First-principles data

r²SCAN+rVV10 run on chlorine-passivated germanium (111) surface, reaction PH3(g) + Cl* → PH2* + HCl(g) (exchange with a surface group; the two bonds swap partners) at a surface Ge atom, 1.25 nm² supercell (remark: the saddle covers only a later part of the step) finished: TS distance between the P and Ge atoms that become bonded = 2.34 angstrom, TS distance between the H and Cl atoms that become bonded = 1.62 angstrom, transition-state interatomic distance of the P–H bond broken in the reaction = 1.57 angstrom, transition-state interatomic distance of the Ge–Cl bond broken in the reaction = 3.41 angstrom, lower bound on ν_imag at the transition state = 559 1/cm